FrRbMnF6 in F-43m, (110) surface, 9.4 Å film
functional: HISS
magnetic moment: 0.33 μB per atom

K2GeSe3 in No. 2, chlorine at the selenium position (site 1 of 3), 1 in 18
functional: vdW-DF-C09
calculated gap between filled and empty levels: 0.309 eV

skutterudite Pt4ThGe12
functional: r²SCAN
lattice constant a: 8.627 Å
experimental value: a = 8.592 Å (filled skutterudite)

η-Ni2Ti4O
functional: r2SCAN+rVV10
formation energy: -1.18 eV per atom

NiSi2 (nickel disilicide) in No. 225
functional: sX-LDA
density of states within about 0.4 eV of the Fermi level: 0.307 states/eV per atom

Na4Li4HfSnO8 in P-1
functional: HSE12
calculated band gap: 4.70 eV

Nb2CN in No. 36, neutral nitrogen monovacancy, 32-atom cell, from the pure elements
functional: r2SCAN+SOC
remark: doubtful: it includes the strain energy of another functional's geometry
formation energy: 3.59 eV

Mn8FeCoPt6 in Fmmm
functional: PBEsol+DMFT
remark: not the ground state
largest lasting moment of a d shell in the paramagnet: 3.797 μB
largest instantaneous moment of a d shell: 3.916 μB